Calculated properties

The Sn_i (q = 0) defect in zirconium titanium tin sulfide ZrTi2SnS8 (space group #10) (24-atom host supercell) was studied in rVV10, where its DOS near EF (about ±0.4 eV) equals 0.491 states/eV per atom.
Within rev-vdW-DF2, a (110) film of Ca5Zn4Ge (about 10 Å thick (on the ordered crystal's own axes), with Sr for the outermost Ca) is found to have a DOS near EF (about ±0.2 eV) of 0.805 states/eV per atom.
A neutral Sc vacancy in Sc2WBiO8 (space group Cmmm) (24-atom cell) was studied in r2SCAN meta-GGA, where its DOS near EF (about ±0.4 eV) equals 0.458 states/eV per atom.
A 2D slab of MoS2Se2Ta (space group #26) (1 monolayer) was studied in r2SCAN+rVV10, where its ΔHf equals -0.9 eV per atom.
The Pb_Mg defect in rubidium magnesium chloride RbMgCl3 (space group #221) (1 out of 7) was studied in r2SCAN meta-GGA, where its substitution energy E_sub equals 2.9 eV.
Within DFT (PBEsol), the Mo_Ti defect in intermetallic Ti2NbSn (space group #123) (1 out of 16) is found to have a DOS near EF (about ±0.4 eV) of 0.794 states/eV per atom.
Within r2SCAN meta-GGA, RhAg3Zn4 (space group P4/mmm) is found to have a DOS near EF (about ±0.4 eV) of 0.244 states/eV per atom.
The (100) surface of TiV3 (space group P4/nmm) (6.0 Å film) was studied in r2SCAN+rVV10, where its surface energy equals 2.7 J/m^2.